According to DFT-r2SCAN, Sc4NiCu3 (P4/mmm) has a calculated band gap of 0.0 eV.

According to DFT-PBEsol, Ta substituting for Ga in FeCo2Ga (Fm-3m) (1 in 8) has a lattice constant a of 5.669 Å, a mean distance from the doped site to its 8 nearest neighbours of 2.474 Å and a change in volume per atom of 1.720 %.

At the DFT-HSE06 level, BiTl₂NaI₆ (R3) shows a formation energy of -0.8 eV/atom.

At the HSE12s level, the point defect Va_{O}⁰ (next to 2 H) in CaH₄SeO₆ (C2/c) (simulation box of 24 atoms) shows a calculated widest gap near the Fermi level of 7.030 eV and a calculated gap between filled and empty levels of 7.030 eV.

At the r2SCAN+rVV10 level, the point defect Hf_{Ti} in CuMoTiZr (F4̄3m) (1 of 8 replaced) shows a density of states within about 0.4 eV of the Fermi level of 0.726 states/eV per atom.

At the TM level, a neutral Ge vacancy (site 6 of 6) in Sn3Ge7Si2 (C2) (36-atom cell, from the pure elements) (remark: doubtful: it includes the strain energy of another functional's geometry) shows a formation energy of 2.5 eV.

At the rev-vdW-DF2 level, In5Al (Cmmm) (remark: doubtful) shows a density of states within about 0.4 eV of the Fermi level of 0.476 states/eV per atom.

According to DFT-r2SCAN, a substitutional vanadium impurity at the Hg site (site 5 of 7) in Hg₇Se₂Te₅ (P1) (1 of 14 replaced) has a lattice constant a of 4.596 Å, a lattice constant b of 7.877 Å, a lattice constant c of 13.52 Å, a mean distance from the doped site to its 4 nearest neighbours of 2.623 Å and a change in volume per atom of -1.242 %.

According to DFT-HSE06, the (010) face of TiHfSi₂O₈ (Immm) (t_film = 9.4 Å) has a surface energy of 1.0 J/m2.

At the DFT-r2SCAN level, the point defect Mg_{Ag} in SnAg₂Au (P4/mmm) (1 of 16 replaced) shows a lattice constant a of 4.162 Å, a lattice constant c of 4.372 Å, a mean distance from the doped site to its 12 nearest neighbours of 2.984 Å and a change in volume per atom of 0.193 %.

At the WC level, Al₃CoPtRu (P4mm) shows a net magnetic moment of 0.0 μB/atom.

According to DFT-r2SCAN, the point defect Zr_{Hf}⁰ in MoZr₂HfN₄ (P3m1) (relative to the pure elements, supercell of 32 atoms) has a formation energy of -0.1 eV.